First-principles data

Mg1 S1 Se1 Zn1 in P3m1, +2% biaxial strain in the (0001) plane / MACE-MPA-0 (machine-learned potential) / atomic volume 24.2 A^3/atom
Ca3 O9 Sn1 Ti2 in P4/mmm, on the lattice of Pb3Ti2SnO9 / PBE0 / calculated E_g (direct) 4.508 eV
Li2 O6 P1 Sb1 in R-3 / GGA-PBEsol / conduction-band effective mass 0.63 m0
Ba2 S6 Ti1 V1 in P-3m1, -2% biaxial strain in the (0001) plane / SevenNet-0 (machine-learned potential) / strain energy 5.114 meV per atom / mean in-plane normal stress in the tension-positive convention -1.867 GPa